Si: the Si(001) surface with 1 B, 1 Cl and 2 Si added, structure 61b71c | PBEsol | energy relative to the starting structure: 0.37 eV
HfO2: monoclinic HfO2 with 3 C, 1 F and 1 H added, and 3 O removed, in charge state +2, structure 0e5548 | PBEsol | energy relative to the starting structure: -5.67 eV